Calculated properties

Formula & Space group & Case & Method & Remark & Result \\
\hline
Si_ad on Si-terminated B20-RhSi(111) & - & lowest-energy termination, no surface reconstruction & GGA-PBEsol & not checked against measurements; this ideal face wouldn't be stable in equilibrium & effective formation energy, measured from the perfectly stoichiometric bulk crystal at 300 °C 0.93 eV \\
a-InGaZnO4 obtained at a quenching rate of 3 K ps⁻¹ & - & Zn atom (bonded to 4 O and 1 H; to 4 O without the defect; 1.84 Å from the defect) at interstitial H (charge -1; as H on metal; nearest metals Ga at 1.6 Å, Zn at 1.8 Å, Zn at 2.5 Å, Ga at 2.6 Å and Zn at 2.7 Å) & r²SCAN & such values missed their lab check; a learned potential made the glass; usually not the lowest form at this charge & QCC C_Q for Zn-67 15.2 MHz; quadrupole asymmetry parameter η 0.74 \\
gas-phase ion-pair formation e⁻ + AlMe(OH2) → Al(OH2)⁺ + CH3⁻ + e⁻ & - & - & B2GP-PLYP-D3(BJ)//ωB97X-D3(BJ) & not checked against measurements & thermochemical reaction threshold ΔE(0 K) 7.98 eV \\
gas-phase reaction Zr(NMe2)3(StBu) → Zr(NMe2)3(SH) + Me2C=CH2 & - & - & ωB97M-V & - & absolute wavenumber of the transition state's imaginary normal mode 800 cm⁻¹; C-H distance of the breaking bond at the TS 1.183 Å; S-C distance of the breaking bond at the TS 2.980 Å; S-H distance of the forming bond at the TS 2.086 Å \\
hydrogenated amorphous SiCN with 39 atomic percent hydrogen (simulated as Si36N22C28H54) & - & one Ar atom & transition-state theory on rev-vdW-DF2 on r2SCAN+rVV10 geometries & not checked against measurements; the glass is a bond-switching model; uncertain by an order of magnitude or more; a real film may be far more permeable; in some cells the top is approximate, as no saddle converged & log10 of the permeability coefficient in mol/(m·s·Pa) at infinite dilution and 25 °C, median over 5 simulation cells -26.3; log10 of the permeability coefficient in mol/(m·s·Pa) at infinite dilution and 200 °C, median over 5 simulation cells -21.8; log10 of the permeability coefficient in mol/(m·s·Pa) at infinite dilution and 400 °C, median over 5 simulation cells -19.5 \\
Ti impurity at the (11-24) symmetric tilt boundary with [1-100] tilt axis in hexagonal close-packed Ru & - & one impurity atom per 0.65 nm² & RPBE & only its sign in r2SCAN was checked against measurements & free-surface minus interface segregation energy per solute atom (Rice-Wang, negative = embrittling), with the most stable site on either fracture surface -0.38 eV \\
SiI* on Si-terminated NbSi2(10-12) & - & - & rev-vdW-DF2 & a pose with a barely broken bond is lower; some starts fell apart, so it may be short-lived & Bader charge on the adsorbate (net) -0.30 e; ΔΦ_ads at an area of 1.53 nm² per adsorbate 0.04 eV; highest unscaled harmonic adsorbate frequency ω_max 389 cm⁻¹ \\
V_O point defect at the 180° DW on (110) in o-Hf0.5Zr0.5O2 (Pca2_1) & - & with the tetragonal pattern reversed and the polar layers in register, cations ordered in planes that alternate along c, charge +2, defect at (0.25, 0.75, 0.25) of the non-polar parent's cell, 3-fold O site, one defect per 74 Å² of wall, wall moving with oxygen crossing the cation plane & r2SCAN on r2SCAN+rVV10 geometries & not checked against measurements; depends on the cell's width; a lower path may be missing; uncorrected for its images' field, which can attract the wall & domain-wall step barrier through the defect, easier direction 0.241 eV; energy barrier for the domain wall to step through the defect in the harder direction 1.148 eV; maximum cumulative energy rise as the domain wall passes the defect, easier direction 1.112 eV; overall DW propagation barrier across the defect site (harder direction) 1.148 eV \\
wurtzite GaN & P63mc & Sc on Ga's site next to a vacancy of N, net spin 1 μB at charge +2 and 0 μB at charge +1 & HSE06 & - & offset ΔQ of the potential energy curve minima for charge states +2 and +1 3.56 amu^½ Å; max. atomic displacement, +2/+1 0.26 Å \\
W(110) with 3.5 F per nm² on its terrace & - & etch step *WO2 + *F → WO2F(g) (the W is an adatom, and takes F from the terrace), 1.13 nm² cell & transition-state theory on rev-vdW-DF2//r2SCAN+rVV10 & not checked against measurements; a higher saddle may lie on the way; the products lie above the transition state & log10 of the rate coefficient for barrier crossing in s⁻¹ at 25 °C -2.6; log10 of the rate coefficient for barrier crossing in s⁻¹ at 250 °C 3.9; log10 of the rate coefficient for barrier crossing in s⁻¹ at 600 °C 7.4 \\
In-Ga-Zn oxide (amorphous, 1:4:1 metal atomic ratio) & - & O atom (bonded to 2 Ga and 1 Zn; 3.28 Å from the defect) (the lower in shift of 2 such) at interstitial H (charge -1; as a hydroxyl; nearest metals Ga at 2.4 Å, Zn at 2.5 Å, Zn at 2.5 Å, Ga at 2.8 Å and In at 3.0 Å) & r²SCAN & not checked against measurements; a learned potential made the glass; it may ionize in a larger cell; metals trap two of the electrons, and in HSE06 such forms are almost never as stable as charge +1; without the cell's charged background, about 0.2 eV higher per unit of positive charge; with the core hole its sign may differ & initial-state chemical shift of the O 1s binding energy from its mean in the defect-free film -0.56 eV; ΔE_B(O 1s, initial state) with respect to the same site in the defect-free cell 0.10 eV \\
a free-standing (101) film of 5 cation layers cut from tetragonal (P42/nmc) ZrO2 & - & indexed on a 3.6 × 3.6 × 5.2 Å cell, at +1.5% biaxial strain, bare & one-shot HSE06 on r2SCAN+rVV10 orbitals and geometries & not checked against measurements & energy of the bulk counterpart under the same strain above the strain-free bulk P21/c phase 108.2 meV per cation \\
bare RuAl(110) & - & C atom (bonded to H, 2 C and Ru, and to Ru of the surface) of intact adsorbed Ru(EtCp)2, coverage 1.00 per nm² & RPBE ΔSCF on r2SCAN+rVV10 geometries & not checked against measurements; partly dissociated, with a bond stretched by over 18%; at best metastable, as a reacted form is lower & C 1s binding energy shift relative to C bonded to H, 2 C and Ru in gas-phase Ru(EtCp)2 (1.43, 1.43 and 2.18 Å from its heavy neighbors), with the adsorbate-free surface's work function added -0.35 eV \\
polar orthorhombic (Pca21) ZrO2 with Sr on 3.12% of the cation sites and compensating vacancies on 1.56% of the O sites & - & (001) film at -1% biaxial strain, one quasi-random Zr31SrO63 cell, single domain, axis 1 the long one and 3 along the polarization as counted from fluorite & LDA & not checked against measurements & piezoelectric coefficient e33 -1.53 C/m2; piezoelectric coefficient e31 -0.68 C/m2; piezoelectric coefficient e32 -1.88 C/m2; piezoelectric coefficient e15 -0.06 C/m2; piezoelectric coefficient e24 0.77 C/m2 \\
Ni3Si & Pm-3m, no. 221 & Ni_Si-V_Si pair & r²SCAN & this method missed its lab check on diffusion in compounds; uses lower magnetic states in which it wasn't relaxed & barrier height for migration 2.05 eV; E_a of diffusion including the defect formation energy, stoichiometric compound at 300 °C 5.00 eV; migration energy referenced to the lowest-energy metastable state on the migration path 1.95 eV \\
gas-phase dissociative ionization e⁻ + W(tBu)F5 → WF5⁺ + tBu + 2 e⁻ & - & - & PBE0-D3(BJ)//ωB97X-D3(BJ) & not checked against measurements & thermochemical reaction threshold ΔE(0 K) 10.66 eV \\
amorphous Si3N4 with 4.3 NH2 and 4.3 NH per nm² & - & reaction N-H* + Si3H8 → N-SiH2(SiH3)* + SiH4, 1.16 nm² cell & r2SCAN+rVV10 & this method missed its lab check on barriers; its edge-sharing tetrahedra may be unusually reactive; one patch of a glass that a learned potential made; other bonds change too; the saddle may be that of another motion; the slab has a lower form & surface reaction barrier starting from the adsorbed state 1.28 eV; transition-state energy referenced to the reactants at infinite separation 0.68 eV \\
interstitial W in amorphous Ru72B28 & - & relaxation started from the biggest holes in the network, averaged over sites & RPBE on r2SCAN geometries & the same calculation in r2SCAN missed its lab check; a learned potential made the glass; single hops understate the barrier to diffusion & smallest single-jump activation barrier 1.80 eV \\
LaFe4P12 & Im-3 & r2SCAN structure & LAK & - & specific Sharvin conductance, (001) plane 0.194 ×10¹⁵ S/m²; specific Sharvin conductance, (110) plane 0.205 ×10¹⁵ S/m²; specific Sharvin conductance, (111) plane 0.214 ×10¹⁵ S/m² \\
Σ85 (760)[001] symmetric tilt grain boundary in fcc Ir & - & - & r²SCAN & this method missed its lab check; a lower structure may exist & interfacial energy of the grain boundary 1.464 J m-2; excess volume per unit area 0.18 Å \\
gas-phase silylation TS for Ir(CH2CHCH2)(CO)3 + SiH4 → Ir(SiH3)(CO)3 + CH3CHCH2 & - & step 2 of 2 on the singlet surface & ωB97X-D3(BJ) & - & H-C internuclear distance for the bond formed in going from reactants to products 1.47 Å; H-C Mayer bond order (bond formed by the reaction) 0.45 \\
gaseous GaMe2(AsH3) & - & name: (arsine)dimethylgallium & ωB97M-V//ωB97X-D3(BJ) & - & Ga 4p contribution to the orbital from which the electron is removed in vertical ionisation 44 %; Ga 4s contribution to the orbital from which the electron is removed in vertical ionisation 20 %; C 2p contribution to the orbital from which the electron is removed in vertical ionisation 12 %; H 1s contribution to the orbital from which the electron is removed in vertical ionisation 10 %; vacated-MO fraction outside the free atoms' occupied AO shells (vertical ionization) 8 %; root-mean-square (RMS) radius of the orbital from which the electron is removed in vertical ionization 2.0 Å \\
C & Fd-3m, no. 227 & titanium interstitial migration, path: the lowest for long-range travel, charge 0 & r²SCAN & this method missed its lab check & migration volume (positive if pressure raises the barrier) 0.1 Å^3; rate of change of the diffusion barrier with equibiaxial tensile strain in the (001) plane -6 meV/%; lowest (signed) strain coefficient of the migration energy among orientations, under uniaxial tension along [110] -259 meV/%; upper limit over orientations of the slope of hopping barrier versus tensile strain, uniaxial loading along [110] 253 meV/% \\
gas-phase dissociation GaEt2⁺ → GaEt⁺ + C2H5 & - & - & ωB97M-V//ωB97X-D3(BJ) & not checked against measurements & ΔE of dissociation at 0 K 2.82 eV \\